DFT results

At the r²SCAN level, MnFe3PtB4 (P42mc) shows a spin polarisation of the current along its most favourable direction of 12 %, a largest altermagnetic band splitting of 0.54 eV, an average altermagnetic (AM) splitting of opposite-spin bands of 0.161 eV and an energy of the lowest non-altermagnetic order relative to the lowest altermagnetic order of 7.2 meV per magnetic atom. According to r²SCAN, Au₂YO₄ (C2/c) (remark: not an altermagnet) has a spin polarisation of the current along its most favourable direction of 0.00 %, a largest altermagnetic band splitting of 0.00 eV and an average altermagnetic (AM) splitting of opposite-spin bands of 0.000 eV. According to r²SCAN, FeN (P42/mnm) (remark: not an altermagnet) has a spin polarisation of the current along its most favourable direction of 0.00 %, a largest altermagnetic band splitting of 0.00 eV and an average altermagnetic (AM) splitting of opposite-spin bands of 0.000 eV. At the r²SCAN+U level, MnSnO4 (I41md) shows a spin polarisation of the current along its most favourable direction of 0.00 %, a largest altermagnetic band splitting of 0.00 eV, an average altermagnetic (AM) splitting of opposite-spin bands of 0.000 eV and an energy of the lowest non-altermagnetic order relative to the lowest altermagnetic order of -2.9 meV per magnetic atom. According to r²SCAN, CuNiFe₂Er₄C₄ (P4₂/mmc) has a spin polarisation of the current along its most favourable direction of 75 %, a largest altermagnetic band splitting of 0.82 eV, an average altermagnetic (AM) splitting of opposite-spin bands of 0.163 eV and an energy of the lowest non-altermagnetic order relative to the lowest altermagnetic order of 15.4 meV per magnetic atom. According to r²SCAN+U, MoV₅O₁₂ (I4₁md) (remark: not an altermagnet) has a spin polarisation of the current along its most favourable direction of 0.00 %, a largest altermagnetic band splitting of 0.00 eV and an average altermagnetic (AM) splitting of opposite-spin bands of 0.000 eV. According to r²SCAN, Pd₄Mn₂As (P4̄m2) (remark: not an altermagnet) has a spin polarisation of the current along its most favourable direction of 0.00 %, a largest altermagnetic band splitting of 0.00 eV and an average altermagnetic (AM) splitting of opposite-spin bands of 0.000 eV. According to r²SCAN, CoGd (R3̄m) (remark: not an altermagnet) has a spin polarisation of the current along its most favourable direction of 0.00 %, a largest altermagnetic band splitting of 0.00 eV and an average altermagnetic (AM) splitting of opposite-spin bands of 0.000 eV. According to r²SCAN+U, Mo₂LaO₆ (P2₁) (remark: not an altermagnet) has a spin polarisation of the current along its most favourable direction of 0.00 %, a largest altermagnetic band splitting of 0.00 eV and an average altermagnetic (AM) splitting of opposite-spin bands of 0.000 eV. According to r²SCAN+U, V₂TaO₆ (Pc) (remark: not an altermagnet) has a spin polarisation of the current along its most favourable direction of 0.00 %, a largest altermagnetic band splitting of 0.00 eV and an average altermagnetic (AM) splitting of opposite-spin bands of 0.000 eV. According to r²SCAN+U, Ni₂MnO₅B (P2₁/m) has a spin polarisation of the current along its most favourable direction of 0.00 %, a largest altermagnetic band splitting of 0.00 eV, an average altermagnetic (AM) splitting of opposite-spin bands of 0.000 eV and an energy of the lowest non-altermagnetic order relative to the lowest altermagnetic order of -4.9 meV per magnetic atom. According to r²SCAN, Ga₂Co₂Mn₂SrGe₂ (P4mm) has a spin polarisation of the current along its most favourable direction of 5 %, a largest altermagnetic band splitting of 0.93 eV, an average altermagnetic (AM) splitting of opposite-spin bands of 0.160 eV and an energy of the lowest non-altermagnetic order relative to the lowest altermagnetic order of 3.3 meV per magnetic atom. At the r²SCAN level, Cr₂NiS₄ (C2/m) shows a spin polarisation of the current along its most favourable direction of 0.00 %, a largest altermagnetic band splitting of 0.00 eV and an average altermagnetic (AM) splitting of opposite-spin bands of 0.000 eV. At the r²SCAN level, RuCuNd₂O₆ (P2₁/c) shows a spin polarisation of the current along its most favourable direction of 0.00 %, a largest altermagnetic band splitting of 0.00 eV, an average altermagnetic (AM) splitting of opposite-spin bands of 0.000 eV and an energy of the lowest non-altermagnetic order relative to the lowest altermagnetic order of -27.3 meV per magnetic atom. According to r²SCAN+U, La4MgTi3O12 (P-1) (remark: not an altermagnet) has a spin polarisation of the current along its most favourable direction of 0.00 %, a largest altermagnetic band splitting of 0.00 eV and an average altermagnetic (AM) splitting of opposite-spin bands of 0.000 eV. According to r²SCAN, Al₄Co₂Mn₂B (P4/mmm) (remark: not an altermagnet) has a spin polarisation of the current along its most favourable direction of 0.00 %, a largest altermagnetic band splitting of 0.00 eV and an average altermagnetic (AM) splitting of opposite-spin bands of 0.000 eV. At the r²SCAN level, CsCr2F6 (Imma) (remark: not an altermagnet) shows a spin polarisation of the current along its most favourable direction of 0.00 %, a largest altermagnetic band splitting of 0.00 eV and an average altermagnetic (AM) splitting of opposite-spin bands of 0.000 eV. At the r²SCAN+U level, TcTiO₄ (P2₁/c) (remark: not an altermagnet) shows a spin polarisation of the current along its most favourable direction of 0.00 %, a largest altermagnetic band splitting of 0.00 eV and an average altermagnetic (AM) splitting of opposite-spin bands of 0.000 eV. At the r²SCAN+U level, MoZnO₃ (C2/c) (remark: not an altermagnet) shows a spin polarisation of the current along its most favourable direction of 0.00 %, a largest altermagnetic band splitting of 0.00 eV and an average altermagnetic (AM) splitting of opposite-spin bands of 0.000 eV. According to r²SCAN, Ir₇Ni (Fm3̄m) (remark: not an altermagnet) has a spin polarisation of the current along its most favourable direction of 0.00 %, a largest altermagnetic band splitting of 0.00 eV and an average altermagnetic (AM) splitting of opposite-spin bands of 0.000 eV. According to r²SCAN+U, V₂LiO₃ (C2/m) has a spin polarisation of the current along its most favourable direction of 0.00 %, a largest altermagnetic band splitting of 0.00 eV and an average altermagnetic (AM) splitting of opposite-spin bands of 0.000 eV. At the r²SCAN level, Mn₂TmLaC₂ (P4̄m2) (remark: not an altermagnet) shows a spin polarisation of the current along its most favourable direction of 0.00 %, a largest altermagnetic band splitting of 0.00 eV and an average altermagnetic (AM) splitting of opposite-spin bands of 0.000 eV. At the r²SCAN level, Fe3Al2 (I41/amd) shows a spin polarisation of the current along its most favourable direction of 16 %, a largest altermagnetic band splitting of 0.55 eV, an average altermagnetic (AM) splitting of opposite-spin bands of 0.062 eV and an energy of the lowest non-altermagnetic order relative to the lowest altermagnetic order of 0.6 meV per magnetic atom. According to r²SCAN, Pt₂Ni₂Mn₄B (P4/mmm) (remark: not an altermagnet) has a spin polarisation of the current along its most favourable direction of 0.00 %, a largest altermagnetic band splitting of 0.00 eV and an average altermagnetic (AM) splitting of opposite-spin bands of 0.000 eV.